With RPBE ΔSCF on r²SCAN+rVV10 geometries, we obtain for a surface Ti atom (bonded to 5 N, and to N of the adsorbate; 0.1 Å below the adsorbate-free surface's top heavy atom; one of 2 alike) beside the adsorbed product of the step Zr(NEtMe)4 → Zr(NEtMe)3* + NEtMe* on clean TiN(100) (surface coverage 0.86 nm⁻²) (remark: its lab check passed, but had no case like this; the product may have lower forms) a binding energy offset of the titanium 2p3/2 photoemission peak from the substrate's own peak of -0.07 eV.
With HSE06 ΔSCF on r²SCAN+rVV10 geometries, we obtain for a surface Ti atom (bonded to 4 O, and to O of the adsorbate; 1.5 Å below the adsorbate-free surface's top heavy atom) beside reacted butanal (turned into C4H9O2 (with OH from the slab, on Ti)) on surface-hydroxylated anatase TiO2(001) (4.7 OH_t/nm²) (surface coverage 0.78 nm⁻²) (remark: the real surface's full reconstruction is left out; other products may be lower; less sure for a transition metal in a compound) a binding energy offset of the titanium 2p3/2 photoemission peak from the substrate's own peak of -0.46 eV.